First-principles data

Calculations on hcp thulium in #194 with vdW-DF2 yield a K0 of 46 GPa. Experiment gives it a bulk modulus of 44.5 GPa (hexagonal).